DFT results

Calculations on substitutional titanium on the zirconium site (site 3 of 3) in Zr<sub>5</sub>Ru [P4/mmm] (substitution level 1/20) with HSE06 yield a density of states within about 0.4 eV of the Fermi level of 0.844 states/eV per atom.
Calculations on substitutional indium on the tin site in Pd<sub>7</sub>Sn [Fm-3m] (substitution level 1/4) with PBEsol yield a density of states within about 0.4 eV of the Fermi level of 1.135 states/eV per atom.
Calculations on Sr<sub>2</sub>Mo<sub>12</sub>PS<sub>15</sub> [R3] with AM05 yield a density of states within about 0.4 eV of the Fermi level of 0.513 states/eV per atom.
With HSE06, we obtain for Zr<sub>2</sub>Rh<sub>2</sub>Ag [P4/mbm] a density of states within about 0.4 eV of the Fermi level of 0.505 states/eV per atom.
Calculations on substitutional strontium on the ytterbium site in hexagonal Laves phase YbOs<sub>2</sub> (substitution level 1/12) with rMS-RPBEl yield a density of states within about 0.4 eV of the Fermi level of 0.962 states/eV per atom.
Calculations on ZrMnP [Pnma] with HSE12 yield a density of states within about 0.4 eV of the Fermi level of 0.425 states/eV per atom, a spin polarisation near the Fermi level of -14.97 % and a largest spin moment on one atom of 3.416 μB.
With PBEsol, we obtain for Cu<sub>3</sub>Zn [P6<sub>3</sub>/mmc] (remark: doubtful) a density of states within about 0.4 eV of the Fermi level of 0.258 states/eV per atom.
With HSE06, we obtain for the neutral nitrogen interstitial in Y<sub>2</sub>Nb<sub>2</sub>C<sub>3</sub> [P-1] (35-atom supercell) a density of states within about 0.4 eV of the Fermi level of 0.307 states/eV per atom.